Computed values

Task: estimate the LAK + Boltzmann transport with a constant mean free path result for Ag2BiO3 (No. 52) (structure optimized with r2SCAN, axes chosen so that c > b > a) (remark: the same calculation in r2SCAN missed its lab check; its Fermi surface is small, so slight doping could change this greatly; so anisotropic that a polycrystal's value can lie far from the mean).
Answer: Hall carrier density at 295 K from the absolute value of the average Hall coefficient 0.0396 ×10²² cm⁻³ and μH/λ at 295 K (mean free path λ in nm) 8.11 cm²/Vs

Task: estimate the BEEF-vdW on rescaled rev-vdW-DF2 geometries result for substitutional Br on one Si site 0.6 Å below the Si-terminated C54-TiSi2(111) surface (c > b > a cell setting, Br does not stay on the site when relaxed) (remark: the same calculation in rev-vdW-DF2 missed its lab check on pure metals; the clean surface is partly reconstructed).
Answer: substitution energy of Br for Si (Br referenced to gas-phase HBr minus ½ H2, Si to solid Si) -0.66 eV and segregation energy relative to the equivalent site 4.4 Å below the surface (negative if this site is favored) -3.22 eV